Computed values

* rhombohedral AuThN [R-3m], (01-18) surface plane: r2SCAN+rVV10 surface formation energy 1.1 J m⁻²
* hexagonal TiCu2 [P6/mmm]: DFT-r2SCAN mean atomic volume 15 A^3/atom